rhombohedral Mg₅Al₉ in R3̄m, Pb on the Al site (site 1 of 3), substitution level 1/36; optB86b-vdW; density of states within about 0.4 eV of the Fermi level: 0.414 states/eV per atom
NbFe2In in Fm-3m, (110) surface, 8.6 Å film; HSE06; calculated band gap: 0.00 eV
BaRhPt2Ga4 in R-3m, (10-10) surface, 6.1 Å film; BEEF-vdW; density of states within about 0.2 eV of the Fermi level: 0.619 states/eV per atom
cubic LaYRuPd(1 1 0) in F4̄3m, 9.9 Å thick film; PBEsol; density of states within about 0.2 eV of the Fermi level: 0.626 states/eV per atom
trigonal Sr₂MgS₃(101̄0) in P3̄m1, 3.5 Å thick film; HSE06; calculated smallest direct gap: 1.920 eV
Pd₂AuBi, (110)-oriented film, ~9 Å thick, outermost Au replaced by Pt; PBEsol; mean distance to the nearest neighbour: 2.736 Å; height between the outermost atoms: 7.271 Å; distance from a replaced site to the nearest atom of the rest of the film: 2.729 Å
monoclinic Ta₆Nb₂CN₃ in P2/m, Mo on the Nb site, substitution level 1/4; PBEsol; substitution energy: 0.90 eV
MoCoSi in Pnma; HSE06; formation energy: -0.29 eV/atom
tetragonal Sc₂FeS₄ in I4₁/amd, Co on the Fe site, substitution level 1/4; HISS; net spin moment of the cell: 15 μB; largest spin moment on one atom: 3.515 μB
Nb₂Co₇, (001)-oriented film, ~12 Å thick, outermost Co replaced by Ni; r²SCAN (remark: doubtful); net magnetic moment: 0.89 μB/atom
Hf2ZrN in Pnna; r²SCAN; density of states within about 0.4 eV of the Fermi level: 0.570 states/eV per atom
orthorhombic Sn₄As₃S in Cmmm; PBEsol; volume: 23.3 Å³/atom
tetragonal Ni₄Zn₃Ge in I4/mmm; HSE06 (remark: doubtful: it includes the strain energy of another functional's geometry); formation energy: -0.27 eV/atom
orthorhombic MgCoF₄ in Cmmm, O on the F site (next to 1 Co and 2 Mg), 12.5% O-doped, +1% (001) epitaxial strain ({001} in tetragonal indexing); HISS; calculated gap between filled and empty levels: 3.820 eV; net spin moment of the cell: 7 μB
orthorhombic RbPd₂F₅ in Imma, neutral missing Rb atom, pure-element reservoirs, 32-atom supercell; PBEsol; formation energy: 3.84 eV
VCr₄Al, (101)-oriented film, with a thickness of about 8 Å; PBEsol; lattice constant a: 2.881 Å; lattice constant b: 9.165 Å; mean distance to the nearest neighbour: 2.334 Å; height between the outermost atoms: 6.875 Å